Computed values

a Si dangling bond (backed by one Ge, one O and one Si) with added Cl near the interface of SiO2 on Si0.5Ge0.5(001) strained to Si, 0.7 Å into the Si0.5Ge0.5 from interface 2 by HSE06 hybrid DFT (remark: one site in one model; shallow levels aren't counted; a lower structure may be missing) → equilibrium defect charge state across the full band gap of Si<sub>0.5</sub>Ge<sub>0.5</sub> 0.00 e